First-principles data

We ran PET-MAD-S 1.6 (machine-learned potential) on orthorhombic ordered GaP₀.₂Sb₀.₈ (Imm2, no. 44) and found that its elastic Debye temperature θD is 275.8 K. We ran r2SCAN on monoclinic V₂Se₃ (P2₁/m, no. 11) and found that its elastic Debye temperature θD is 301.0 K.